Calculated properties

Compound	Symmetry	Case	Functional	Remark	Result
hexagonal BaSn3O4(11-20) surface	P-62c, No. 190	top layer a half-occupied layer of Sn, then Sn, a half-occupied layer of O, O, a half-occupied layer of Sn and BaO, from the bulk band edges	r2SCAN	-	ionization potential 5.18 eV
monoclinic SrGa2Ge2O8	P21/c, No. 14	gallium vacancy, site 4e at 0.43 0.08 0.73	HSE06	further charges may be stable	transition level above valence band (+2/+1) 1.08 eV; transition level below conduction band (+2/+1) 4.06 eV; transition level above valence band (+1/-1) 2.20 eV; transition level below conduction band (+1/-1) 2.94 eV; transition level above valence band (-1/-3) 3.27 eV; transition level below conduction band (-1/-3) 1.88 eV